## the reaction COOH* → CO2* + H* on N-terminated ε-TaN(10-11)
RPBE//rev-vdW-DF2 results
activation energy (Ea) relative to the adsorbed reactant state: 0.49 eV

## interstitial C at the coincidence interface of C54 TiSi2(001) with two sheets of graphene, one solute atom per 0.59 nm², matched at 1:4 surface cells, rotated by 0.1°, graphene strained by -2.8% and -3.4%, with a the shortest axis and c the longest
r2SCAN+rVV10 results
remark: not checked against measurements; an idealized interface, with no sites tried inside the graphene; may not be fully relaxed
E_seg,FS (interstitial site in bulk TiSi2, solute on the TiSi2 fracture surface, negative if favourable): -1.85 eV

## process GaH3(C2H4)(g) + e⁻ → GaH2(C2H4)(g) + H⁺(g) + 2e⁻
PBE0-D3(BJ)//ωB97X-D3(BJ) results
remark: not checked against measurements
thermochemical threshold at 0 K: 16.38 eV

## an adlayer of OH on Ni/Si-terminated NiSi(111), 1.16 nm² cell
rev-vdW-DF2 results
remark: not checked against measurements; the surface itself rearranges; may be far too high, as forms that rebuild the surface were set aside
integral formation energy per adsorbate at 13.8 nm⁻², H2O(g)/H2(g) references: -0.90 eV
integral formation energy per adsorbate at 14.7 nm⁻², H2O(g)/H2(g) references: -0.86 eV

## B at a symmetric tilt GB (Σ11, GB plane (113), rotation axis [1-10]) in Mo (bcc), interstitial, 1.01 solute atoms per nm²
r2SCAN + Landauer transport results
remark: this method missed its lab check on pure metals' clean boundaries; may not be converged; the boundary changed form in its last relaxation
solute contribution to the specific grain boundary resistance: -0.019 fΩ m²
RA: 0.839 fΩ m²
average electron reflection coefficient: 50.6 %
Landauer conductance per unit area: 0.6030 ×10¹⁵ S/m²

## rock-salt LuS (Fm-3m)
RPBE + Boltzmann transport with electron-phonon scattering results
remark: the same calculation in r2SCAN missed its lab check; the phonons aren't converged
phonon contribution to the electrical resistivity at 295 K: 34.6 uOhm cm
EMFP at 295 K (ρλ product / phonon-limited resistivity): 2.81 nm

## Gd-doped wurtzite GaN with Gd on 8.33% of cation sites, (0001) film at +3% biaxial strain, one quasi-random Ga44Gd4N48 cell, uniform polarization reversal through the layered hexagonal structure
DFT (LDA) results
Psp (half the switching charge along c): 117.3 μC/cm²

## the Σ3 (111)[1-10] symmetric tilt grain boundary in CsCl-type IrAl, pulled along its normal at 0 K with the lateral lattice held, 32-site bicrystal 4.2 Å across at its narrowest with boundaries 14 Å apart, 450 eV cutoff, strain counted from the clean bicrystal's length
DFT (r2SCAN) results
distance between the Al-Ir neighbours that the load stretches most (at the highest stress): 3.65 Å
radius of the largest void, to the nearest nucleus (at the highest stress): 2.3 Å
largest lateral slip between neighbouring atoms (at the highest stress): 0.0 Å

## reaction Mo(CO)* → Mo* + CO* on Si-terminated hexagonal MoSi2(10-11)
harmonic transition-state theory on optB88-vdW//rev-vdW-DF2 results
remark: the same calculation in rev-vdW-DF2 missed its lab check on barriers; an earlier saddle may be higher
log10 k_fwd (s⁻¹) at 200 °C: -1.2
log10 k_fwd (s⁻¹) at 300 °C: 1.2
log10 k_fwd (s⁻¹) at 400 °C: 2.9
lg(k_rev/s⁻¹) at 300 °C, site-normalised, unit coverages: 3.1

## diamond (carbon), point defect Cu_C, charge -2, spin 1/2, about Cs symmetry, nucleus: C with 4 C at 1.53 to 1.55 Å, 3.97 Å from the atom with the most spin
r2SCAN on HSE06 geometries results
remark: in a test radical the isotropic part was over 25% off the all-electron value
A_iso(¹³C): 24.2 MHz
b(¹³C) (where A∥ = a + 2b): 2.81 MHz

## a-InGaZnO (In:Ga:Zn = 3:1:2), In atom (neighbours O at 2.06, 2.12, 2.16 and 2.18 Å; H at 1.87 Å; nearest metal Zn at 3.08 Å; 1.87 Å from the defect) at an O vacancy holding one H (charge +1; as H on metal; the missing O was bonded to 3 In; nearest metals In at 2.1 Å, In at 2.2 Å, In at 2.6 Å, Zn at 3.3 Å and Zn at 3.5 Å)
LAK ΔSCF on r2SCAN geometries results
remark: not checked against measurements; a learned potential made the glass; without the cell's charged background, about 0.2 eV higher per unit of positive charge
In 3d core-level binding energy shift relative to the In average in the defect-free film: -0.11 eV

## antipolar o-ZrO2 (Pbca) with 6.25% of cation sites occupied by In and 6.25% by Ta, stress-free, one quasi-random Zr28In2Ta2O64 cell
r2SCAN+rVV10 results
remark: not checked against measurements
min(apc, bpc, cpc): 5.025 angstrom
length of the middle pseudocubic axis: 5.079 angstrom
longest pseudocubic lattice parameter: 5.252 angstrom

## RuAl(110) with 4.0 F per nm² on its terrace, etch step *AlF2 + *F → AlF3(g) (the Al is an adatom, and takes F from the terrace), 1.00 nm² cell
r2SCAN+rVV10 results
remark: not checked against measurements; its electronic state is in doubt; r2SCAN+rVV10's magnetism here may be an artefact
ΔE_reaction (product adsorbed, most stable form found): -0.17 eV
desorption energy of the gas-phase product from its most stable adsorbed configuration found: 1.87 eV

## clean Si0.25Ge0.75(001) surface with (2×1) periodicity, reaction GeH4(g) → GeH3* + H* (dissociative adsorption) at the two atoms of one dimer (bare Si and bare Si), 2.51 nm² cell
r2SCAN+rVV10 results
remark: not checked against measurements; one random arrangement of the alloy
E_ads before reaction (negative = bound): -0.38 eV
energy of the product relative to the separated reactants: -2.35 eV

## reaction CuCl* + Zn* → ZnCl* + Cu* on Cu(111)
optB88-vdW//rev-vdW-DF2 results
remark: the same calculation in rev-vdW-DF2 missed its lab check; the saddle is only one stage's, and another may be higher; a lower minimum lies just before the saddle; DFT didn't follow the whole path; the top lies below the separated reactants or products
barrier height from the separately adsorbed reactants: -0.06 eV

## single Cu adatom on a free-standing pristine 1H-MoTe2 monolayer
rev-vdW-DF2 on r2SCAN+rVV10 geometries results
remark: the same calculation in r2SCAN+rVV10 missed its lab check
binding strength at the deepest site, measured from the isolated atom (positive if bound): 1.58 eV
ETS (through-sheet penetration, free atom = 0): -0.64 eV

## a-InGaZnO (In:Ga:Zn = 1:1:2), O atom (bonded to 2 In, 1 Ga and 1 Zn; 3.94 Å from the defect) at an O vacancy holding one H (charge +1; as H on metal; the missing O was bonded to 1 In, 1 Ga and 2 Zn; nearest metals Zn at 1.9 Å, Zn at 1.9 Å, In at 2.3 Å, Ga at 2.9 Å and Ga at 3.6 Å)
DFT (r2SCAN) results
remark: such values missed their lab check; a learned potential made the glass
C_Q(¹⁷O): -2.52 MHz
asymmetry parameter η of the electric field gradient tensor: 0.87

## tellurium-alloyed rutile TiO2 containing 4 Te in place of Ti per 8 formula units, one quasi-random cell, stress-free, space group P1
DFT (PBEsol) results
remark: not checked against measurements; functionals give different forms of the rutile cell
lowest optical phonon frequency ω(Γ) for the 24-atom cell with no LO-TO correction: 63 cm-1
Gamma-point frequency of the top optical branch (24-atom cell, nonanalytic term omitted): 793 cm-1

## free pair of neutral carbon and iodine atoms, lowest electronic state found, relative to the separate atoms
scalar-relativistic PBE0 results
remark: not checked against measurements; the basis may hold a barely bound electron too tightly
interaction energy at a separation of 0.15 Å: 10401.9 eV

## hR6-calcium disilicide
DFT (r2SCAN) results
remark: not checked against measurements
ballistic conductance per unit area across the (0001) plane: 0.100 ×10¹⁵ S/m²
ballistic conductance per unit area across the (10-10) plane: 0.180 ×10¹⁵ S/m²
ballistic conductance per unit area across the (11-20) plane: 0.179 ×10¹⁵ S/m²
ballistic conductance per unit area across the (10-11) plane: 0.181 ×10¹⁵ S/m²
mean ballistic G/A, averaged over all planes: 0.165 ×10¹⁵ S/m²

## gallium monoarsenide, point defect V_Ga, charge 0, spin 3/2, about C3v symmetry, nucleus: As with 4 Ga at 2.45 to 2.47 Å, 4.02 Å from the atom with the most spin, mean of 3 alike
r2SCAN on HSE06 geometries results
remark: rough, as it's sensitive to the k-mesh
CQ(⁷⁵As): 17.2 MHz

## aqueous deprotonation step [WO2(O2)(OH)]⁻ → [WO3(O2)]²⁻ + H⁺, ligand, in any protonation state: peroxide
ωB97M-V/SMD//B3LYP-D4 with no outer waters and a literature proton hydration energy results
remark: this method missed its lab check; the method's mean absolute error on like measurements is 4.1 log units
acid ionization constant (pK_a) at 25 °C: 10.0
standard-state reaction Gibbs free energy (25 °C): 57.3 kJ/mol

## polar orthorhombic (Pca21) HfO2 with Gd on 6.25% of the cation sites and Ta on 6.25% of the cation sites, stress-free, one quasi-random Hf28Gd2Ta2O64 cell, single domain, axis 1 the long one and 3 along the polarization as counted from fluorite
hybrid DFT (HSE06) results
remark: not checked against measurements
piezoelectric strain coefficient d33: -1.8 pm/V
piezoelectric strain coefficient d31: -4.6 pm/V
piezoelectric strain coefficient d32: -1.4 pm/V
piezoelectric strain coefficient d15: -3.6 pm/V
piezoelectric strain coefficient d24: 6.1 pm/V
d33,f (clamped film, along c): -3.42 pm/V

## isolated Al⁰–Al⁰ atom pair, lowest electronic state found, classical scattering by the repulsive part of the potential, by centre-of-mass energy
scalar-relativistic r2SCAN results
remark: not checked against measurements
σMT(E = 100 eV): 2.58 Å²
σMT(E = 300 eV): 1.39 Å²
σMT(E = 1000 eV): 0.608 Å²
σMT(E = 3000 eV): 0.239 Å²

## hydroxylated monoclinic ZrO2(-111) surface (4.5 bridging OH/nm²), surface Zr atom (bonded to 7 O, and to O of the adsorbate; 1.5 Å below the adsorbate-free surface's top heavy atom) beside reacted tBuCOOH (split into C5H9O2 (on Zr) and H (on O)), coverage 0.75 per nm²
PBEsol ΔSCF on r2SCAN+rVV10 geometries results
remark: its lab check passed, but had no case like this; other products may be lower; less sure for a transition metal in a compound
Zr 3d5/2 core-level shift with respect to the substrate line: 0.52 eV

## MoI on Si-terminated Mo5Si3(110)
optB88-vdW//rev-vdW-DF2 results
remark: the same calculation in rev-vdW-DF2 missed its lab check
formation energy w.r.t. Mo(s) + HI(g) + H2(g): -0.98 eV

## otherwise H-passivated (110) surface of Si, band of the bend of SiH bonded to three Si (8 modes per cell) at the reacting site after the step SiHCl3(g) → SiCl3* + H* (at two bonded surface atoms (bare Si and bare Si)), 1.3 nm² cell
rev-vdW-DF2 results
remark: the product may have lower forms
intensity-weighted average harmonic wavenumber: 611 cm-1

## HCOOH* → COOH* + H* on Ru(0001) precovered with 9.8 CO/nm², 1.02 nm² cell
harmonic transition-state theory on r2SCAN+rVV10//rev-vdW-DF2 results
remark: the same calculation in rev-vdW-DF2 missed its lab check on clean surfaces' barriers; any barrier to entering the layer is left out
base-10 logarithm of the reaction probability per incident gas molecule at 300 °C, if not blocked by the layer: -0.9

## the reaction SiH3N(CH3)2* → N(CH3)2* + SiH3* on Si-terminated NbSi2(10-12)
rev-vdW-DF2 results
remark: the saddle has no imaginary mode on a rigid slab; it probably has a faster way to split
N–Si distance in the transition state, breaking bond: 2.53 angstrom
net QTAIM charge on the adsorbate in the transition state: -1.02 e
ZPVE correction to the forward barrier height: -0.07 eV

## As(SH)⁻(g) → As(g) + SH⁻(g)
ωB97M-V//ωB97X-D3(BJ) results
remark: not checked against measurements
reaction energy for dissociation at 0 K: 1.56 eV

## reaction CoCp2* → Co(Cp)* + (Cp)* on Al/Co-terminated CoAl(110)
RPBE//rev-vdW-DF2 results
remark: the saddle has no imaginary mode on a rigid slab; DFT didn't follow the whole path
transition-state energy relative to the gas-phase reactant: 0.99 eV

## ZnTe (F-43m), Cr on Zn's site
hybrid DFT (HSE06) results
remark: this method missed its lab check on levels
0–0 transition energy for hole capture starting from charge state -1: 1.27 eV
lattice reorganization energy λ (h⁺ capture, initial q = -1): 0.13 eV
Eem (radiative h⁺ capture, initial charge -1): 1.14 eV
FWHM at 300 K of the luminescence from hole capture by a centre of charge -1: 0.19 eV